When Th3SnO7 in P4/nmm is calculated with r2SCAN, the net spin moment is 0.00 Bohr magnetons per atom.
When Pt2Hf7N6 in P-3m1 is calculated with r2SCAN, the net spin moment is 0.00 Bohr magnetons per atom.
When perovskite CaCrO3 is calculated with r2SCAN, the net spin moment is 0.00 Bohr magnetons per atom.
We ran vdW-DF3-opt2 on BiGaSe3 in Ama2 and found that its net spin moment is 0.00 Bohr magnetons per atom.
We ran r2SCAN on ScRe3N6 in P6322 and found that its net spin moment is 0.00 Bohr magnetons per atom.
When Sr4WO7 in P21 is calculated with HSE06, the net spin moment is 0.00 Bohr magnetons per atom.
When UTe15O48 in R-3 is calculated with r2SCANh, the net spin moment is 0.00 Bohr magnetons per atom.
When Ti2Ta2Ni11Te in I-4m2 is calculated with r2SCAN, the net spin moment is 0.00 Bohr magnetons per atom.
We ran r2SCAN on Sc2CuAgSn2 in P-4m2 and found that its net spin moment is 0.00 Bohr magnetons per atom.
When RbBaBiF6 in P-6 is calculated with r2SCAN+U, the net spin moment is 0.00 Bohr magnetons per atom.
When Ir2AgP2Cl in I4/mmm is calculated with PBEsol, the net spin moment is 0.00 Bohr magnetons per atom.
When garnet-type La3Sc2Ga3O12 is calculated with r2SCAN, the net spin moment is 0.00 Bohr magnetons per atom.
When In2SeS2 in Cm is calculated with r2SCAN, the net spin moment is 0.00 Bohr magnetons per atom.
When Ti5Ta2Re3Ni2Cu6 in P4/mmm is calculated with r2SCAN (remark: the magnetic order is undecided), the net spin moment is 0.03 Bohr magnetons per atom.
We ran PBEsol on Cu4Al4PSe6Br in F-43m and found that its net spin moment is 0.00 Bohr magnetons per atom.
When Zr2TiN4 in P2/m is calculated with r2SCAN, the net spin moment is 0.00 Bohr magnetons per atom.
When CoIrGe2 in Pmn21 is calculated with r2SCAN, the net spin moment is 0.00 Bohr magnetons per atom.
When SnPO4 in C2/m is calculated with HSE06, the net spin moment is 0.00 Bohr magnetons per atom.
When HgCd7Te8 in F-43m is calculated with r2SCAN+rVV10, the net spin moment is 0.00 Bohr magnetons per atom.
We ran r2SCAN on V2PtC in P63/mmc and found that its net spin moment is 0.00 Bohr magnetons per atom.
We ran r2SCAN on Ta4Pd8C in Cmmm and found that its net spin moment is 0.00 Bohr magnetons per atom.
When Nb9Sn4C6 in R-3m is calculated with r2SCAN+rVV10, the net spin moment is 0.00 Bohr magnetons per atom.
When MgMnSc4Se8 in F-43m is calculated with r2SCAN (remark: the magnetic order is undecided), the net spin moment is 0.36 Bohr magnetons per atom.
When KAc2GaSe5 in I4/mcm is calculated with HSE06, the net spin moment is 0.00 Bohr magnetons per atom.
We ran r2SCAN+rVV10 on HgCdS2 in I-42d and found that its net spin moment is 0.00 Bohr magnetons per atom.
We ran r2SCAN on CdAu2O4 in I41/a and found that its net spin moment is 0.00 Bohr magnetons per atom.
When AuHf4Te8 in P3m1 is calculated with r2SCAN, the net spin moment is 0.00 Bohr magnetons per atom.
When TiSe3 in Pcca is calculated with rev-vdW-DF2, the net spin moment is 0.00 Bohr magnetons per atom.
We ran r2SCAN+rVV10 on Pt2Te3S in P63mc and found that its net spin moment is 0.00 Bohr magnetons per atom.
When Cs2Sc4O7 in P21/c is calculated with r2SCAN+rVV10, the net spin moment is 0.00 Bohr magnetons per atom.
We ran r2SCAN on Rh5Pd3Sn2 in R-3m (remark: the magnetic order is undecided) and found that its net spin moment is 0.06 Bohr magnetons per atom.
We ran r2SCAN on Sc9Co4Ga2Ge in P4/mmm (remark: the magnetic order is undecided) and found that its net spin moment is 0.29 Bohr magnetons per atom.